| Formula | Symmetry | Case | Method | Remark | Energy of substitution [eV] |
|---|---|---|---|---|---|
| Sr4As2O | I4/mmm | Sb substituting for As, 1 in 10 | GGA-PBEsol | - | 0.14 |
| GeSi5C6 | P3m1 | N substituting for C (site 5 of 6), 1 in 24 | GGA-PBEsol | - | -0.43 |
| Au2In3Sn | R3m | Cd substituting for Sn, 1 in 4 | r²SCAN | doubtful | -0.25 |
| orthorhombic OsB2 | Pmmn | Mo substituting for Os, 1 in 8 | r²SCAN | doubtful: it includes the strain energy of another functional's geometry | -0.83 |
| AlCu | P-6m2, #187 | Si_Al, 1 in 18 | GGA-PBEsol | doubtful: it includes the strain energy of another functional's geometry | 0.64 |
| ordered Ge0.125Si0.875 | R3m, #160 | Co_Si (site 7 of 7), 1 in 28 | GGA-PBE | - | 1.41 |
| WS2 | P63/mmc, #194 | P_S, 1 in 16 | GGA-PBE | doubtful: it includes the strain energy of another functional's geometry | 1.72 |
| TiVSi4 | P21/m | Cr substituting for V, 1 in 4 | SevenNet-l3i5 (machine-learned potential) | - | 0.54 |
| fcc Ni | - | Pd_Ni, 1 in 27 | SevenNet-l3i5 (machine-learned potential) | - | 0.20 |
| ordered Sc0.8Ga0.2N | R-3m, #166 | Al_Ga, 1 in 4 | GGA-PBEsol | - | -2.12 |
| GaAlNP | P3m1, #156 | Sn_Ga, 1 in 9 | GGA-PBEsol | - | 2.20 |
| LiTiO2 | P4/mmm, #123 | N_O (next to 4 Li and 2 Ti), 1 in 16 | GGA-PBE | - | 3.15 |
| ordered Mg0.5Zn0.5SnO3 | R3, #146 | Ga_Zn, 1 in 4 | PBEsol+D3(BJ) | - | 0.09 |
| Se | P3121, #152 | Sb_Se, 1 in 27 | LDA | doubtful: it includes the strain energy of another functional's geometry | -0.07 |
| ordered GeS0.5Te0.5 | Cm, #8 | B_Ge (site 1 of 2), 1 in 18 | GGA-PBE | doubtful: it includes the strain energy of another functional's geometry | 1.75 |
| MgBi2TiS6 | R3, #146 | Zn_Bi (site 2 of 2), 1 in 6 | LDA | doubtful: it includes the strain energy of another functional's geometry | 0.64 |